DFT results

Crystal & Symmetry & Method & Magnetic moment [μB per atom] \\
\hline
La3Sn & Cmcm & r2SCAN & 0.0 \\
Na$_2$Fe$_3$Si$_3$ & P2$_1$/m & r2SCAN & 0.0 \\